Calculations on a neutral N interstitial defect (N_i) in O12Sr3Ta4 (Im-3) (38 atoms per supercell, pure elements as reference) with DFT-PBEsol (remark: doubtful) yield a formation energy of 1.75 eV. With DD-r²SCANH, we obtain for B2O5SrZn (C2) a computed widest gap near the Fermi level of 7.289 eV and a computed gap between filled and empty levels of 7.289 eV. Calculations on the (0001) face of PdRh (P-3m1) (8.9 Å thin film) with DFT-r2SCAN yield a work function of 5.09 eV. With DFT-r2SCAN, we obtain for GeHf2SiTi (Pmc2_1) a mean distance from Ge to its 9 nearest neighbours of 2.729 Å.